{"formula": "HfTa₂NbO₈", "sg": "Imm2, No. 44", "case": "+0.8% biaxial strain in the (100) plane", "xc": "r2SCAN", "cell length a [Å]": 6.773, "lattice parameter b [Å]": 6.994, "c [Å]": 6.137, "ρ_calc [g/cm3]": 8.696, "average distance from each atom to its closest neighbor [Å]": 2.021, "shortest Nb nearest-neighbour distance [Å]": 2.016}
{"formula": "rutile SnO₂", "case": "-2% biaxial strain in the (001) plane", "xc": "PBE", "cell length a [Å]": 4.736, "c [Å]": 3.290, "ρ_calc [g/cm3]": 6.783, "average distance from each atom to its closest neighbor [Å]": 2.054, "shortest Sn nearest-neighbour distance [Å]": 2.054, "first-shell Sn bond distance (max.) [Å]": 2.093, "lab value": "unstrained SnO2 (cassiterite, P42/mnm): a = 4.718, c = 3.161 Å; unstrained SnO2 (tetragonal, P42/mnm): density = 7 g/cm³"}